{"compound": "yttrium iridium gold carbide (Y2IrAuC)", "space_group": "P4/mmm, #123", "method": "MACE-MPA-0 (machine-learned potential)", "E_form [eV per atom]": -0.71}
{"compound": "MoVS4", "space_group": "Cm", "system": "sheet, 1 layer", "method": "rVV10", "E_form [eV per atom]": -0.87}